First-principles data

According to optB88-vdW//rev-vdW-DF2, *HCOOH → *COOH + *H on PF₃*-precovered Ru(0001), 2.9 PF₃* nm⁻² (1.02 nm² cell) (remark: the same calculation in rev-vdW-DF2 missed its lab check on clean surfaces' barriers) has a forward barrier Ea,fwd, referenced to the adsorbed reactant of 0.48 eV, an Ea,rev (from separately adsorbed products) of 1.00 eV and a ΔETS relative to the clean surface (gas-phase reference for both) of -0.02 eV.

At the rev-vdW-DF2 level, the bond scission of adsorbed RhCl₂ that gives RhCl* and Cl* on rhodium (100) (remark: this method missed its lab check) shows a forward barrier Ea,fwd, referenced to the adsorbed reactant of 0.20 eV.

According to optB88-vdW//rev-vdW-DF2, the elementary step CH₃CH₂I* → CH₂CH₂I* + H* over Mo(110) in the presence of 1.7 adsorbed PhEt molecules per nm² (1.75 nm² cell, PhEt: ethylbenzene) (remark: the same calculation in rev-vdW-DF2 missed its lab check on clean surfaces' barriers; the layer rearranges into a higher form than its reference, and a lower one may exist; the search may have missed a lower arrangement of the layer; the saddle is mainly another motion than the bond's breaking; a reactant or product has no intact minimum; further bonds break past the saddle) has a forward barrier Ea,fwd, referenced to the adsorbed reactant of 0.28 eV.

According to optB88-vdW//rev-vdW-DF2, AlHF* dissociation to AlH* + F* on the RuAl(110) surface exposing both Al and Ru (remark: the same calculation in rev-vdW-DF2 missed its lab check; the top lies below the separated reactants or products) has a forward barrier Ea,fwd, referenced to the adsorbed reactant of 1.31 eV.

At the r2SCAN+rVV10//rev-vdW-DF2 level, the reaction Ir(acac)(CO)2* → Ir(acac)(CO)* + CO* on Ir(211) precovered with 1.6 acac per nm² (1.82 nm² cell, acac: acetylacetonate) (remark: the same calculation in rev-vdW-DF2 missed its lab check on clean surfaces' barriers; the layer rearranges into a higher form than its reference, and a lower one may exist; the layer has a lower arrangement that the search missed; the search may have missed a lower arrangement of the layer) shows a forward barrier Ea,fwd, referenced to the adsorbed reactant of 0.01 eV.